At the RPBE level, Mg5Ni2ZnSb2Te4 (R3m) shows an energy of hydrogen adsorption with the revised Perdew–Burke–Ernzerhof (RPBE) functional of -0.57 eV.
According to DFT (r2SCAN), MoHg7As7P6 (R3) has a shear modulus G of 9 GPa and a tensile modulus of 24 GPa.
According to r²SCAN, against HSE06's band edges, interstitial H in NaRhS2 (P-3m1) has an EC − ED of 0.88 eV, an acceptor CTL w.r.t. VBM of 1.59 eV, a depth of the deepest CTL from the closest band edge of 0.88 eV and a ΔE_form(H_i, q = +1, EF = E_VBM) for a H2 gas reservoir of 0.85 eV.
At the DFT (r2SCAN) level, Ca3MnN3 (R-3) shows a K0 of 89 GPa.
According to DFT (r2SCAN), Li5IrSn2 (P-4m2) has a net magnetic moment μ of 0.00 Bohr magnetons per atom.
According to r²SCAN+rVV10, Si2O3Te (P21) has a shear modulus G of 30 GPa and a tensile modulus of 64 GPa.
According to r²SCAN+U, a wolframite-type MnMoO4(110) slab has a surface energy per unit area of 0.67 J/m^2.
At the r²SCAN+rVV10 level, a NaSr3AlAs2Se2(10-1) slab (P2/m) shows a surface energy per unit area of 0.62 J/m^2.
According to r²SCAN+U+rVV10, CuGeO3 (P21/m) has a largest local moment of 0.73 μB, a saturation magnetic polarisation Js of 0.00 T and an E(lowest non-FM order) − E(FM) of -13 meV per magnetic atom.
According to DFT (r2SCAN), CuZrNS (R-3m) has a K0 of 147 GPa.
At the DFT (r2SCAN) level, NaCo4Al2Te2 (P4/mmm) shows a mass per unit volume of 6.17 g cm⁻³, a cohesive energy (E_coh) of 3.79 eV per atom and a Fermi-level density of states of 0.182 per eV per atom.
At the hybrid DFT (HSE06) level, Na2Y14RhO14I14Br5 (P-1) shows a computed band gap of 2.09 eV.